r2SCAN meta-GGA gives Zn_In (next to 8 In, 2 La and 2 Y) in LaYIn6 (space group P4/mmm) (1 in every 24 substituted) a N(E) within ~0.4 eV of EF of 0.434 states/eV per atom. BEEF-vdW predicts that Sr_Nb in 1T-niobium(IV) selenide (space group P-3m1) (1 in every 9 substituted) has a N(E) within ~0.4 eV of EF of 0.505 states/eV per atom.